{"formula": "Si0.5Ge0.5(100)-(2×1), with one Cl on each dimer atom", "case": "etch step (*Ge)GeCl3 + *Si-Cl → *Ge-*Si + GeCl4(g), where the two that stay were already bonded before the step (GeCl4 leaving, with a neighbour's Cl; once the site has reacted with 2 HCl), at the Ge that starts bonded to Cl at 2.15, Cl at 2.15, Cl at 2.16 and Ge at 2.49 Å, whose 2.49 Å bond breaks, 1.22 nm² cell", "xc": "RPBE//r2SCAN+rVV10", "remark": "r2SCAN+rVV10 missed its lab check on desorption; includes the strain of a crowded layer; may include the relief of strain in an etched pit; one random arrangement of the alloy", "energy change on reaction to the separated products [eV]": -0.09}
{"formula": "Ni(C2H5)Cl* → Ni(C2H4)Cl* + H* on the Al-terminated Ni2Al3(10-11) surface", "xc": "RPBE//rev-vdW-DF2", "remark": "this method puts whole depositions too far uphill; a bond is so stretched that an adsorbate may be little more than its pieces", "reaction energy at infinite separation of the adsorbed species [eV]": -0.06}
{"formula": "CH3CHCH* → CH3CCH* + H* on the Si-terminated Mo5Si3(110) surface", "xc": "rev-vdW-DF2", "remark": "not checked against measurements", "reaction energy at infinite separation of the adsorbed species [eV]": -0.42}
{"formula": "Ir(Me-amd)(CO)2* → Ir(CH3NC(CH3)NCH2)(CO)2* + H* on Ir(111) with 23.6 B nm⁻² preadsorbed", "case": "1.61 nm² cell, Me-amd: N,N'-dimethylacetamidinate", "xc": "rev-vdW-DF2", "remark": "this method puts whole depositions too far uphill; the surface itself rearranges; the layer rearranges into a higher form than its reference, and a lower one may exist; the search may have missed a lower arrangement of the layer", "reaction energy at infinite separation of the adsorbed species [eV]": -2.36}
{"formula": "otherwise clean (110)-oriented InAs surface", "case": "reaction AsH2* + H* → AsH* + H2(g) (elimination from an adsorbed fragment; the group's H leaves with the other site's H, and its As atom bonds to that site) at two bonded surface atoms (In-AsH2 and As-H), surface supercell of 1.57 nm²", "xc": "r2SCAN+rVV10", "remark": "not checked against measurements; the surface rearranged as it relaxed", "E_rxn to fully separated products [eV]": 0.61, "reaction energy to the adsorbed products, before desorption [eV]": 0.54, "energy needed to release the adsorbed product into the gas phase [eV]": 0.07}
{"formula": "AlCl2* → AlCl* + Cl* on the Al-terminated NiAl(100) surface", "xc": "r2SCAN+rVV10//rev-vdW-DF2", "remark": "this method puts whole depositions too far uphill", "reaction energy at infinite separation of the adsorbed species [eV]": -0.63}
{"formula": "hydrogenated amorphous silicon carbide (SiC:H) with 42% H (modelled as Si40C44H60)", "case": "reaction Si-C + CH3OH → Si-OCH3 + H-C of one molecule with one Si-C bond, at one 1.86 Å bond picked as typical, with the attacked Si bonded to 1 H and 3 C, and the leaving C to 4 Si at angles of 95°, 104° and 109° to the bond", "xc": "PBE0-D3(BJ) on r2SCAN+rVV10 geometries", "remark": "the same calculation in r2SCAN+rVV10 missed its lab check on reaction energies; the glass is a bond-switching model", "product-state energy with the free molecule plus empty glass as the zero of energy (negative = more stable) [eV]": 1.24}
{"formula": "Si3H8* → SiH3SiH2* + SiH3* on Si/Mo3Si(110) (Si-terminated substrate, 8.9 added Si/nm²)", "case": "A = 1.35 nm²", "xc": "RPBE//rev-vdW-DF2", "remark": "not checked against measurements", "reaction energy at infinite separation of the adsorbed species [eV]": -1.17}
{"formula": "amorphous Ta2O5 with 4.7 OH/nm²", "case": "reaction O-H* + O-HfCl3* → (O)2HfCl2* + HCl (later ligand exchange; following O-H* + HfCl4 → O-HfCl3* + HCl; the grafted Hf is bonded to two O and one OH of the surface), surface supercell of 1.27 nm²", "xc": "ωB97M-V//r2SCAN+rVV10", "remark": "not checked against measurements; may be largely strain; one patch of a glass that a learned potential made", "E_rxn to fully separated products [eV]": 1.15, "reaction energy to the adsorbed products, before desorption [eV]": 0.83, "energy needed to release the adsorbed product into the gas phase [eV]": 0.32}
{"formula": "amorphous Si4O5N2", "case": "reaction Si-N + HCl → Si-Cl + H-N of one molecule with one Si-N bond, at one 1.73 Å bond picked as typical, with the attacked Si bonded to 2 O and 2 N, and the leaving N to 3 Si at angles of 107° and 129° to the bond", "xc": "rev-vdW-DF2 on r2SCAN+rVV10 geometries", "remark": "the same calculation in r2SCAN+rVV10 missed its lab check on reaction energies; a learned potential made the glass; the attacked bond doesn't fully break", "product-state energy with the free molecule plus empty glass as the zero of energy (negative = more stable) [eV]": 1.22}
{"formula": "surface reaction SiH3CH3_ad → SiH2CH3_ad + H_ad on Si-terminated NbSi2(10-12) in the presence of 6.5 coadsorbed Br per nm²", "case": "A = 1.53 nm²", "xc": "r2SCAN+rVV10//rev-vdW-DF2", "remark": "not checked against measurements; the surface itself rearranges; an adsorbed state may be short-lived", "reaction energy at infinite separation of the adsorbed species [eV]": -0.28}
{"formula": "reaction AlCpCl* → Al(Cp)* + Cl* on Al-terminated D023-ZrAl3(110)", "xc": "r2SCAN+rVV10//rev-vdW-DF2", "remark": "this method puts whole depositions too far uphill", "reaction energy at infinite separation of the adsorbed species [eV]": -0.09}